* HfO2 [P42/nmc], Ir on Hf's site: r2SCAN (remark: this charge state isn't settled) distance from the Ir atom to its nearest neighbour, O (charge -3) 2.03 Å, displacement of the Ir atom from the lattice site (charge -3) 1.22 Å
* trigonal yttrium oxyfluoride, Ir atom occupying an Y lattice site: r2SCAN distance from the Ir atom to its nearest neighbour, O (charge +4) 1.78 Å, displacement of the Ir atom from the lattice site (charge +4) 0.25 Å, distance from the Ir atom to its nearest neighbour, O (charge +3) 1.78 Å, displacement of the Ir atom from the lattice site (charge +3) 0.26 Å, distance from the Ir atom to its nearest neighbour, O (charge +2) 1.86 Å, displacement of the Ir atom from the lattice site (charge +2) 0.26 Å